Compound  Case  Functional  Remark  Bader effective charge of silicon in the ground state [e]  Bader charge of Si with the core hole (hole charge included) [e]  Peak-to-peak variation of the initial-state silicon 2p3/2 shift among like atoms [eV]
Si-terminated bare CoSi2(111) surface (outermost trilayer Si-Co-Si)  surface Si atom (bonded to 3 Co and 3 Si, and to F of the adsorbate; level with the adsorbate-free surface's top heavy atom; one of 3 alike) beside reacted WF6 (split into F5W (on Co and Si) and F (on Si)), adsorption density 0.91 nm⁻²  r2SCAN on r2SCAN+rVV10 geometries  other products may be lower  1.15  0.29  0.15